Cu3SnP7 in P2_1/m, no. 11 was studied in r²SCAN, where its calculated bandgap equals 0.71 eV.
Within HSE, Zn2Al2S5 in P2_1, no. 4 is found to have a calculated bandgap of 4.23 eV.
BiSbSeBr in R-3m, no. 166 was studied in HSE, where its calculated bandgap equals 0.32 eV.
Within r²SCAN, CaGa12O19 in P6_3mc, no. 186 is found to have a calculated bandgap of 2.80 eV.
Cd3Ga2Te6 in C2, no. 5 was studied in HSE, where its calculated bandgap equals 1.50 eV.
Ti3CBi in Pm-3m, no. 221 was studied in r²SCAN+rVV10, where its calculated bandgap equals 0.00 eV.
Within GGA-PBEsol, SmCuSb2 in P4/nmm, no. 129 (remark: 4f levels left out) is found to have a calculated bandgap of 0.00 eV.
Within HSE, BaHgO2 in R-3m, no. 166 is found to have a calculated bandgap of 3.99 eV.